Compound; Case; Method; Rhodium-oxygen distance in the activated complex (bond being broken) [Å]; Magnitude of the imaginary frequency at the transition state in the rigid-slab approximation [cm-1]; q_Bader(ads) at the TS [e]; ZPE correction to E_a,fwd [eV]
reaction Rh(acac)(cod)* → Rh(cod)* + acac* on Rh(100); acac: acetylacetonate, cod: 1,5-cyclooctadiene; rev-vdW-DF2; 3.32; 41; -0.41; 0.01